Calculated properties

Task: estimate the r²SCAN+rVV10 result for one N2 molecule in hydrogenated amorphous silicon carbonitride (a-SiCN:H, 39 at.% H, Si36N22C28H54 cell) (at one cell's bottleneck, centred 1.94 Å from the nearest atom of the undisturbed glass, closest contact N to H 2.20 Å) (remark: the glass is a bond-switching model; a lower path may be missing).
Answer: jump length across the barrier 5.1 Å, max. net displacement of a matrix atom in the diffusion jump 1.0 Å, diffusion barrier of that individual hop from its less stable site, with coarser settings 0.39 eV and diffusion barrier of that individual hop from its more stable site, with coarser settings 0.59 eV

Task: estimate the DFT (r2SCAN) result for a Zn atom (bonded to 4 O; 3.87 Å from the defect) at an O vacancy holding one H (charge +1; as H on metal; the missing O was bonded to 1 Ga and 2 Zn; nearest metals Ga at 1.7 Å, Zn at 1.9 Å, Zn at 2.9 Å, Ga at 3.4 Å and Zn at 3.4 Å) in amorphous oxide with a metal composition of In:Ga:Zn = 1:1:4 (remark: such values missed their lab check; a learned potential made the glass).
Answer: ⁶⁷Zn quadrupole coupling C_Q (eQV_zz/h) -20.0 MHz and EFG asymmetry parameter η 0.74

Task: estimate the r²SCAN+rVV10 result for a 3-atom Cu cluster on chlorinated monoclinic HfO2(-111), with 2.3 terminal Cl and 6.9 bridging Cl per nm² (lowest form found, including any reaction with the surface) (remark: it reacts with the surface, and a lower structure may well be missing).
Answer: d_min(Cu-Cu) in the cluster 2.35 Å, min. distance to a surface chlorine atom 2.19 Å, Q_Bader of the cluster 0.57 e, net spin magnetisation of the cluster by Hirshfeld partitioning 0.3 μB and metal–support adhesion energy of the whole cluster, with the free cluster held in its adsorbed shape (positive if bound) 3.97 eV

Q: What does r²SCAN+rVV10 give for La,Y-codoped polar orthorhombic (Pca2_1) ZrO2 with La on 3.12% and Y on 3.12% of the cation sites and compensating vacancies on 1.56% of the O sites (stress-free, one quasi-random Zr30LaYO63 cell, uniform polarization reversal with oxygen crossing the cation planes, through Pbcm)?
A: The mean anion displacement relative to the cations is 0.702 Å and the path-averaged dynamical charge of the anion is -2.02 e.

Q: What does PBE0-D3(BJ)//ωB97X-D3(BJ) give for the removal of one fluorine atom from an isolated CrO2F2 molecule to leave CrO2F (remark: not checked against measurements; the double hybrid and the other functionals disagree)?
A: The D_0 is 4.14 eV.

Task: estimate the HSE06 on r²SCAN geometries result for vacancy-assisted Ag migration in hafnium nitride (space group Fm-3m) (on N's site, paired with a vacancy of N) (remark: not checked against measurements; a hybrid on so coarse a k-mesh is unreliable in a metal; activation energies built on it missed their lab check).
Answer: barrier to long-range 3D migration 3.24 eV

Task: estimate the rev-vdW-DF2 result for the CHNH* ⟶ CNH* + H* dissociation on the mixed Ru/Si-terminated (110) facet of RuSi (CsCl type) (remark: not checked against measurements).
Answer: reaction energy E_rxn, non-interacting separate adsorbates 0.18 eV

Q: What does DFT (r2SCAN) give for a B–H defect pair (B_Si–H_i) in 4H-silicon carbide (space group P6_3mc) (4H polytype, charge 0, C3v symmetry, local vibrational mode: the 2nd highest of 3, in a phonon gap) (remark: its lab check passed, but had no case like this)?
A: The H→D isotope shift of the defect's harmonic vibrational frequency is -11.3 1/cm, the ν(H)/ν(D) (harmonic, H → D at the defect) is 1.017, the ¹¹B→¹⁰B isotope shift of the harmonic frequency for the defect's B atom is 3.9 1/cm and the change in harmonic vibrational frequency when carbon-13 replaces one carbon-12 atom 1.09 Å from the defect's hydrogen is -11.6 1/cm.

Q: What does r²SCAN+rVV10 give for polar orthorhombic (Pca21) ZrO2 with Se on 6.25% of the anion sites (stress-free, Zr32O60Se4 cell) (remark: not checked against measurements)?
A: The Hill average of the bulk modulus, K_H is 188 GPa and the VRH shear modulus is 84 GPa.

Q: What does PBEsol on HSE06 geometries give for the mean line of the regular O atoms inside the amorphous Al2O3 in a stack of Al2O3 on Si(001) (remark: one small model of the interface)?
A: The σ(ΔE_B) over atoms for O 1s (initial state) is 0.49 eV.

Q: What does DFT (PBEsol) give for Hf0.5Zr0.5O2 in the tetragonal P42/nmc phase with 12.5% yttrium and 12.5% tantalum substitution on the cation sublattice (stress-free, one quasi-random Hf12Zr12Y4Ta4O64 cell) (remark: the same calculation in r2SCAN+rVV10 missed its lab check)?
A: The average clamped static dielectric constant is 38.8, the smallest principal value of ε_r^S (static) is 24.7, the intermediate principal low-frequency dielectric constant at constant strain, ionic plus electronic is 43.5 and the maximum principal static dielectric constant, strain-clamped is 48.2.

Task: estimate the ωB97M-V//PBE0-D3(BJ) result for gaseous SbBr2.
Answer: ground-state spin multiplicity 2

Task: estimate the vdW-DF2 result for acetone adsorbed on bare TiN(100) (coverage 0.86 per nm², intact).
Answer: shortest O(adsorbate)-Ti(surface) bond length 1.85 Å

Task: estimate the rev-vdW-DF2//r²SCAN+rVV10 result for the reaction O-HfBr3* + NH3 → O-HfBr2(NH2)* + HBr (co-reactant's ligand exchange; following O-H* + HfBr4 → O-HfBr3* + HBr; the grafted Hf is bonded to one O and one OH of the surface) on SiO2(101) surface (α-cristobalite) bearing 4.9 OH/nm² as single silanols (1.63 nm² cell) (remark: not checked against measurements).
Answer: adsorption energy prior to reaction, negative for binding -1.14 eV, energy of the separated products relative to the separated reactants 0.86 eV, reaction energy ΔE, separated reactants → separated products, at the most favorable site found 0.75 eV, reaction energy excluding product desorption (separated reactants to adsorbed products) 0.34 eV and energy cost of desorbing the gaseous product from the surface 0.52 eV

Task: estimate the LAK on r²SCAN geometries result for a Ga atom (bonded to 4 O at 1.82 to 1.89 Å) in amorphous oxide with a metal composition of In:Ga:Zn = 2:2:1 (defect-free, quenched sample 3) (remark: such values missed their lab check; a learned potential made the glass).
Answer: quadrupole interaction constant C_Q of the ⁷¹Ga nucleus 11.8 MHz

Task: estimate the PBEsol ΔSCF on r²SCAN+rVV10 geometries result for a Si atom (bonded to 3 H and N) of intact adsorbed SiH3(NiPr2) on clean α-Al2O3(0001) (coverage 0.73 per nm²) (remark: not checked against measurements; at best metastable, as a reacted form is lower).
Answer: Si 2p3/2 binding energy shift relative to Si bonded to 3 H and N in gas-phase SiH3(NiPr2) -0.07 eV